DFT results

Compound  System  Functional  Remark  Result
clean (110) facet of W  tetrakis(dimethylamido)hafnium adsorbed on a full inhibitor layer of pentanenitrile (bound by BuCN → C5H8N* + ½ H2; 2.7 per nm²), less one molecule per cell,, 1.48 nm² cell  transition-state theory on optB88-vdW//r2SCAN+rVV10  not checked against measurements; its electronic state is in doubt; with estimated vibrations  Ea(molecular desorption, 250 °C) in the Arrhenius rate law 1.08 eV; log10[k_des,mol (s⁻¹)] at 150 °C 6.2; log10[k_des,mol (s⁻¹)] at 250 °C 8.7; log10[k_des,mol (s⁻¹)] at 350 °C 10.3
a-MoO₃ with 4.1 OH/nm² (Mo native oxide model)  reaction Ru(EtCp)2 → C14H17Ru* + H* (by C-H scission; Ru(EtCp)2 = bis(ethylcyclopentadienyl)ruthenium) at a full inhibitor layer of pyridine (bound by pyridine → C5H4N* + H*; 2.0 per nm²), 1.46 nm² cell  rev-vdW-DF2//r2SCAN+rVV10  not checked against measurements; a structure isn't fully relaxed; its electronic state is in doubt; one patch of a glass that a learned potential made  reaction energy to the adsorbed products, relative to the separated reactants 1.45 eV
bare TiN(100)  tricarbonyl(trimethylenemethane)ruthenium adsorbed on a full inhibitor layer of 1,3-diisopropylimidazol-2-ylidene (bound by IiPr → C9H15N2* + ½ H2; 1.7 per nm²), 1.78 nm² cell, gas at 10 Pa  transition-state theory on r2SCAN+rVV10  not checked against measurements; its electronic state is in doubt; with estimated vibrations  log10 θ_mol,eq (fractional, non-reactive) at 250 °C -6.8
clean (0001) facet of Ru  reaction HfCp2Me2 → C12H15Hf* + H* (by C-H scission; HfCp2Me2 = bis(cyclopentadienyl)dimethylhafnium) at a full inhibitor layer of acetylacetone (enol) (bound by Hacac → C5H7O2* + ½ H2; 2.5 per nm²), less one molecule per cell,, 1.57 nm² cell, gas at 10 Pa  transition-state theory on r2SCAN+rVV10  not checked against measurements; with estimated vibrations  activation energy of the reaction from the adsorbed state, from the local Arrhenius slope at 250 °C 0.72 eV; log10 of the pre-exponential factor for the reaction from the adsorbed state in s⁻¹ at 250 °C 13.1; log10 of the rate constant from the adsorbed state in s⁻¹ at 250 °C 6.1; log10 of the reverse rate constant in s⁻¹ at 250 °C 4.4; log10 of the reaction probability per impingement at T = 250 °C -1.2
amorphous Si₂N₂O surface terminated with 1.7 NH₂, 3.4 OH and 3.4 NH groups per nm²  reaction O-[C3H9Si]* + Hf(NMe2)4 → O-Hf(NMe2)3* + [C3H9Si]NMe2 (Hf(NMe2)4 = tetrakis(dimethylamido)hafnium) at a full inhibitor layer of (dimethylamino)trimethylsilane (bound by SiMe3(NMe2) + H* → SiC3H9* + C2H7N; 2.5 per nm²), 1.18 nm² cell, gas at 10 Pa  transition-state theory on r2SCAN+rVV10  not checked against measurements; an unconfirmed saddle; its edge-sharing tetrahedra may be unusually reactive; one patch of a glass that a learned potential made; the slab has a lower form; with estimated vibrations  log10 of the net rate per site in s⁻¹ at 150 °C, ignoring competing reactions -33.9; log10 of the net rate per site in s⁻¹ at 250 °C, ignoring competing reactions -29.2; log10 of the net rate per site in s⁻¹ at 350 °C, ignoring competing reactions -26.0
β-Si3N4(0001) with 6.0 OH and 6.0 NH per nm², carrying the product of O-H* + Mo(PhEt)2 → O-Mo(PhEt)(PhEt·H)*  reaction Mo(PhEt)(PhEt·H)* + H2 → MoH(PhEt)(PhEt·H)* + H* (with that H on an atom that held the fragment), 1.50 nm² cell  r2SCAN+rVV10  the reference surface relaxed to a lower form; the slab has a lower form; the surface rearranged as it relaxed  H–O separation at the saddle point for the bond that forms 1.98 Å; Mo–H separation at the saddle point for the bond that forms 2.47 Å; interatomic H–H distance at the TS for a bond that breaks 0.76 Å; TS imaginary frequency (lower bound) 305 cm^-1
bare Cu(110)  MoO2Cl2 adsorbed, 1.08 nm² cell  r2SCAN+rVV10  a structure isn't fully relaxed  shortest adsorbate–surface Cl–Cu distance (Cl of the adsorbate, Cu of the surface) 2.25 Å; shortest adsorbate–surface Mo–Cu distance (Mo of the adsorbate, Cu of the surface) 2.68 Å; shortest adsorbate–surface O–Cu distance (O of the adsorbate, Cu of the surface) 1.94 Å; maximum adsorption-induced Mo–Cl bond stretching in the molecule 19 %; total Bader charge of the adsorbed molecule -1.21 e
clean (111) facet of Ir  MoCl5 adsorbed on a full inhibitor layer of (dimethylamino)trimethylsilane (bound by SiMe3(NMe2) → SiC5H14N* + ½ H2; 1.9 per nm²), 1.59 nm² cell  r2SCAN+rVV10  not checked against measurements; it binds more strongly between the inhibitors; the adsorbed precursor is ionized, so this holds only at about one per cell  adsorption energy for molecular (undissociated) adsorption, negative if favorable -1.84 eV
amorphous MoO3 with 4.1 OH per nm² (a model of molybdenum's native oxide) versus amorphous SiO2 with 4.1 OH per nm²  initial uptake of (1-ethyl-1,4-cyclohexadiene)(ethylbenzene)ruthenium with no inhibitor, precursor at 10 Pa  transition-state theory on HSE06-D3(BJ)//r2SCAN+rVV10 (no better than guessing on published processes)  r2SCAN+rVV10 missed its lab check on sticking probabilities; first steps on ideal surfaces, not a film's selectivity; one patch of a glass that a learned potential made; the limits are for a further step that takes 1 s or no time; the reference surface relaxed to a lower form; the slab has a lower form; this approach missed its lab check on selectivity; uptake on SiO2 is rough; uptake on oxidised Mo may be too high  lower bound of log10 of the oxidized-Mo-to-SiO₂ uptake-rate ratio at 150 °C 0.0; lower bound of log10 of the oxidized-Mo-to-SiO₂ uptake-rate ratio at 250 °C 0.2; lower bound of log10 of the oxidized-Mo-to-SiO₂ uptake-rate ratio at 350 °C 0.9; upper bound of the log10 uptake-rate ratio of oxidised Mo to SiO₂ at 150 °C 5.1; upper bound of the log10 uptake-rate ratio of oxidised Mo to SiO₂ at 250 °C 8.1; upper bound of the log10 uptake-rate ratio of oxidised Mo to SiO₂ at 350 °C 8.9
methylated a-SiO₂ representing SiOCH, with surface densities of 2.8 nm⁻² for Si-CH₃ and 1.4 nm⁻² for OH  Co(CO)3(NO) adsorbed on a full inhibitor layer of (dimethylamino)trimethylsilane (bound by SiMe3(NMe2) + H* → SiC3H9* + C2H7N; 0.7 per nm²), 1.45 nm² cell  HSE06-D3(BJ)//r2SCAN+rVV10  not checked against measurements; its electronic state is in doubt; one patch of a glass that a learned potential made; the slab may have a lower form  adsorption energy for molecular (undissociated) adsorption, negative if favorable -0.57 eV
amorphous HfO₂ surface with an OH density of 6.7 nm⁻²  HfCl4 adsorbed on a full inhibitor layer of butyltrihydroxysilane (bound by Si(nBu)(OH)3 + OH* → SiC4H11O3* + H2O; 4.2 per nm²), less one molecule per cell,, 1.19 nm² cell, gas at 10 Pa  transition-state theory on optB88-vdW//r2SCAN+rVV10  not checked against measurements; one patch of a glass that a learned potential made; the reference layer relaxed to a lower form; with estimated vibrations  log10 θ_mol,eq (fractional, non-reactive) at 250 °C 0.0
clean (110) facet of Mo  MoF6 adsorbed on a full inhibitor layer of bis(dimethylamino)dimethylsilane (bound by SiMe2(NMe2)2 → SiC6H17N2* + ½ H2; 2.0 per nm²), 1.54 nm² cell  optB88-vdW//r2SCAN+rVV10  not checked against measurements; the adsorbed precursor is ionized, so this holds only at about one per cell  adsorption energy for molecular (undissociated) adsorption, negative if favorable -2.44 eV
OH-covered wurtzite CoO(0001) (5.7 bridging OH/nm²) as a model for the native oxide on Co  bis(acetylacetonato)dicarbonylruthenium adsorbed, 1.40 nm² cell  transition-state theory on optB88-vdW//r2SCAN+rVV10  not checked against measurements; a lower, reacted state exists; this method nearly closes the oxide's gap  Ea(molecular desorption, 250 °C) in the Arrhenius rate law 1.01 eV; log10[k_des,mol (s⁻¹)] at 150 °C 6.8; log10[k_des,mol (s⁻¹)] at 250 °C 9.1; log10[k_des,mol (s⁻¹)] at 350 °C 10.6; log10[k_des,mol (s⁻¹)] at 450 °C 11.7
adsorbate-free (010) face of NiSi (Miller indices referred to the Pnma cell with b shortest)  bis(ethylcyclopentadienyl)ruthenium adsorbed on a full inhibitor layer of aniline (bound by aniline → C6H6N* + H*; 2.7 per nm²), less one molecule per cell,, 1.13 nm² cell  transition-state theory on rev-vdW-DF2//r2SCAN+rVV10  not checked against measurements; crowded by its periodic images; the slab has a lower form; with estimated vibrations  Ea(molecular desorption, 250 °C) in the Arrhenius rate law 1.04 eV; log10[k_des,mol (s⁻¹)] at 150 °C 5.8; log10[k_des,mol (s⁻¹)] at 250 °C 8.2; log10[k_des,mol (s⁻¹)] at 350 °C 9.8
clean c-TaN(100), distorted  reaction Ru(dmbd)(CO)3 → C9H9O3Ru* + H* (by C-H scission, with the H going to the surface's N; Ru(dmbd)(CO)3 = tricarbonyl(2,3-dimethylbutadiene)ruthenium), 1.54 nm² cell, gas at 10 Pa  transition-state theory on rev-vdW-DF2//r2SCAN+rVV10  this method missed its lab check on sticking probabilities; a structure isn't fully relaxed; includes a rearrangement of the surface; its electronic state is in doubt; the adsorbed molecule has a nearly broken bond; the ideal slab's distortion is peculiar to this cell; with estimated vibrations  log10 of the rate constant from the adsorbed state in s⁻¹ at 250 °C -0.1
hydroxylated w-ZnO(0001) with 5.6 bridging OH nm⁻²  bis(cyclopentadienyl)ruthenium adsorbed, 1.08 nm² cell  r2SCAN+rVV10  the polar slab has an unscreened field  shortest adsorbate–surface H–Zn distance (H of the adsorbate, Zn of the surface) 2.68 Å; total Bader charge of the adsorbed molecule -0.02 e
amorphous Ta₂O₅ surface with an OH density of 4.7 nm⁻²  reaction MoCl5 → MoCl4* + Cl* at a full inhibitor layer of acetylacetone (enol) (bound by Hacac + OH* → C5H7O2* + H2O; 3.1 per nm²), 1.27 nm² cell, gas at 10 Pa  transition-state theory on r2SCAN+rVV10  not checked against measurements; a product has no bond to the surface, and might desorb; a surface atom is drawn up, over an unknown barrier; from a constrained structure, not a true saddle; one patch of a glass that a learned potential made; other bonds change too; the product can fall back, so it assumes a further step that takes 1 s; the slab has a lower form; with estimated vibrations  log10 of the net rate per site in s⁻¹ at 400 °C, ignoring competing reactions 2.8; log10 of the net rate per site in s⁻¹ at 550 °C, ignoring competing reactions 1.0
clean (0001) facet of Co  reaction C6H9* + H2O → hexyne + OH* at a full inhibitor layer of 3-hexyne (bound by hexyne → C6H9* + ½ H2; 3.4 per nm²), 1.47 nm² cell  rev-vdW-DF2//r2SCAN+rVV10  r2SCAN+rVV10 missed its lab check on layers' densities and losses  reaction energy to the adsorbed products, relative to the separated reactants -0.24 eV; overall reaction energy, separated reactants to separated products 1.06 eV; energy required to desorb the gaseous product 1.30 eV
amorphous WO₃ with 4.1 × 10¹⁴ OH/cm² (model of W native oxide)  reaction O-H* + Mo(NMe2)4 → O-Mo(NMe2)3* + HNMe2 (Mo(NMe2)4 = tetrakis(dimethylamido)molybdenum), 1.46 nm² cell  HSE06-D3(BJ)//r2SCAN+rVV10  not checked against measurements; its electronic state is in doubt; one patch of a glass that a learned potential made  reaction energy to the adsorbed products, relative to the separated reactants -2.34 eV; overall reaction energy, separated reactants to separated products -1.49 eV; reaction energy from the separated reactants to the separated products, with the surface annealed -1.56 eV; energy required to desorb the gaseous product 0.85 eV
2×1 reconstruction of the Si₀.₅Ge₀.₅ (100) surface terminated with one hydrogen per dimerized atom  reaction Ge-H* + MoO2Cl2 → Ge-MoO2Cl* + HCl, 1.22 nm² cell  HSE06-D3(BJ)//r2SCAN+rVV10  not checked against measurements; one random arrangement of the alloy  reaction energy to the adsorbed products, relative to the separated reactants -0.21 eV; overall reaction energy, separated reactants to separated products 0.11 eV; energy required to desorb the gaseous product 0.33 eV
hydroxylated monoclinic ZrO₂(1̄11) with 4.5 bridging OH nm⁻²  tetrakis(dimethylamido)zirconium adsorbed on a full inhibitor layer of aniline (bound by aniline + OH* → C6H6N* + H2O; 2.3 per nm²), less one molecule per cell,, 1.33 nm² cell, gas at 10 Pa  transition-state theory on r2SCAN+rVV10  not checked against measurements; with estimated vibrations  log10 θ_mol,eq (fractional, non-reactive) at 250 °C -1.3
disordered RuO2 layer on Ru(0001), with 3.8 OH per nm² (a model of ruthenium's native oxide)  H2O adsorbed on a full inhibitor layer of (dimethylamino)trimethylsilane (bound by SiMe3(NMe2) + H* → SiC3H9* + C2H7N; 2.5 per nm²), 1.57 nm² cell, gas at 10 Pa  transition-state theory on rev-vdW-DF2//r2SCAN+rVV10  r2SCAN+rVV10 missed its lab check on layers' densities and losses; its electronic state is in doubt; one patch of a glass that a learned potential made  log10 θ_mol,eq (fractional, non-reactive) at 250 °C -6.0
amorphous TiO₂ surface with an OH density of 4.1 nm⁻²  reaction Ru(acac)2(CO)2 → Ru(acac)2(CO)* + CO (Ru(acac)2(CO)2 = bis(acetylacetonato)dicarbonylruthenium), 1.46 nm² cell  r2SCAN+rVV10  not checked against measurements; one patch of a glass that a learned potential made  reaction energy to the adsorbed products, relative to the separated reactants -0.51 eV; overall reaction energy, separated reactants to separated products -0.33 eV; energy required to desorb the gaseous product 0.18 eV